Q: What does r2SCAN give for a LaCoSi3(100) slab [I4mm] (spin-unpolarized)?
A: The surface energy is 1.26 J/m².